First-principles data

| Formula | Symmetry | Functional | Theoretical density [g cm⁻³] | Mean nearest-neighbour (NN) spacing [Å] | Cell parameter a [Å] | b-axis length [Å] | Length of lattice vector c [Å] | Mean Rb–neighbor distance (20 nearest neighbors) [Å] |
|---|---|---|---|---|---|---|---|---|
| RbLaSi4 | C2221 | DFT (PBEsol) | 4.024 | 2.656 | 9.201 | 9.366 | 6.450 | 3.666 |